Al2AuPdTa2 (C2/m, No. 12) was studied in AM05, where its near-Fermi-level density of states (DOS, window half-width ≈ 0.2 eV) equals 0.579 states/eV per atom.